Calculated properties

Compound, Space group, System, experiment, Theory, Remark, Energy of formation [eV per atom]
TaNbW2Se7Te, Cm, -, -, PBE+D3(BJ), -, -0.62
RDP, "P21/m, #11", -, RbH2PO4 (I-42d): formation enthalpy -1562.9 kJ/mol (298 K), PBE, -, -1.82
AgPt3Au2, C2, -, -, r2SCAN+rVV10, doubtful: it includes the strain energy of another functional's geometry, 0.02
Be2CdSe3TeZn, "Cm, #8", -, -, PET-OMat-S (machine-learned potential), -, -0.61
pyrochlore La2Ti2O7, Fd-3m, -, -, r²SCAN, -, -3.64
Sn2S3Se, R-3m, -, -, PBEsol, -, -0.42
Ga4PSb3, "P-43m, #215", -, -, PBE, -, -0.18
MoSe4W, "Pmma, #51", "free-standing 2D crystal, 1-layer", -, PET-OMat-S+D3(BJ) (machine-learned potential), -, -0.51